According to r2SCAN+rVV10//rev-vdW-DF2, breakdown of Mo(PF₂)(PF₃) already adsorbed on molybdenum (110) into Mo(PF₃)* and PF₂* (remark: this method puts whole depositions too far uphill) has a reaction energy (each species adsorbed separately) of 0.06 eV. According to rev-vdW-DF2, *CH₃C(CH₂)C(CH₂)(CH₃)O + *O → *CH₃C(CH)C(CH₂)(CH₃)O + *OH on Ru(0001) (remark: not checked against measurements) has a reaction energy (each species adsorbed separately) of 0.41 eV.